With RPBE//rev-vdW-DF2, we obtain for the reaction Ir(hfac)(CO)2(g) + 10 O3(g) + 5/2 H2(g) → Ir(s) + 7 CO2(g) + 10 O2(g) + 6 HF(g) (hfac: hexafluoroacetylacetonate) (remark: this method missed its lab check, putting depositions too far uphill) an electronic reaction energy of -39.86 eV, a reaction free energy with each gas at 1 bar (200 °C) of -46.15 eV, a reaction free energy with each gas at 1 bar (300 °C) of -47.54 eV and a reaction free energy with each gas at 1 bar (400 °C) of -48.90 eV.

With rev-vdW-DF2, we obtain for the reaction WCl5(g) + 5/3 (CH3)2NNH2(g) → W(s) + 5/3 CH3NCH2(g) + 5/6 N2(g) + 5 HCl(g) (remark: this method missed its lab check, putting depositions too far uphill) an electronic reaction energy of 1.63 eV, a reaction free energy with each gas at 1 bar (200 °C) of -2.26 eV, a reaction free energy with each gas at 1 bar (300 °C) of -2.93 eV and a reaction free energy with each gas at 1 bar (400 °C) of -3.61 eV.